First-principles data

We ran r2SCAN on YBiIrO6 (yttrium bismuth iridium oxide) in No. 163 and found that its mean electron effective mass is 2.30 electron masses.